Sc₂Ir₃Ga [P3̄m1, no. 164] was studied in r2SCAN+SOC (remark: doubtful: it includes the strain energy of another functional's geometry), where its formation energy equals -0.93 eV per atom.
Nitrogen at the selenium position in a sheet of SbSeCl (1-in-10 replacement) was studied in DFT-PBEsol, where its substitution energy equals 2.12 eV.
Within DFT-HSE06, a (111)-oriented surface of Pd₆Ag₂B [Fm3̄m, no. 225] (9.3 Å thick) (remark: doubtful: it includes the strain energy of another functional's geometry) is found to have a surface energy of 1.09 J/m².
A (101̄0) slab of WCr₂ (around 8 angstroms thick, outermost chromium swapped out for vanadium) was studied in DFT-HSE06, where its density of states within about 0.2 eV of the Fermi level equals 0.664 states/eV per atom.
Within DFT-HSE06, a (0001) slab of Ta₅Mo₂ (approximately 13 Å thick, {111} in cubic notation, with vanadium replacing the outermost tantalum) is found to have a magnetic moment of 0.36 μB per atom.
The (11-20) surface of V2AlC [R3m] (5.8 Å film) was studied in DFT-r2SCAN, where its density of states within about 0.2 eV of the Fermi level equals 0.531 states/eV per atom.
Within HSE06+D3(BJ), a neutral niobium antisite on the tungsten site (site 3 of 3) in NbW₃S₅Se₃ [P3m1, no. 156] (supercell of 36 atoms) is found to have a density of states within about 0.4 eV of the Fermi level of 0.227 states/eV per atom.
Within DFT-HSE06, a neutral In-on-Sc antisite in Sc2IrInO8 [Cmmm] (24-atom cell, from the pure elements) (remark: doubtful: it includes the strain energy of another functional's geometry) is found to have a formation energy of 5.53 eV.
Manganese at the iron position in Ru₄FeAl₃ [P4/mmm, no. 123] (1-in-4 replacement) was studied in DFT-r2SCAN (remark: doubtful: it includes the strain energy of another functional's geometry), where its substitution energy equals -0.52 eV.
Within DFT-PBEsol, a neutral sulfur antisite on the selenium site (site 3 of 3) in CdZn₅S₃Se₃ [Cm, no. 8] (36-atom host supercell, chemical potentials taken from the elemental phases) is found to have a formation energy of -0.27 eV.
Within SevenNet-l3i5 (machine-learned potential), a (100)-oriented surface of LuCu₂Si₂ [I4/mmm, no. 139] (3.9 Å thick) is found to have a surface energy of 1.51 J/m².
Within DFT-PBEsol, neutral oxygen at an interstitial site in Ca₂Pt₃Zn [R3̄m, no. 166] (24-atom host supercell, chemical potentials taken from the elemental phases) is found to have a formation energy of -1.30 eV.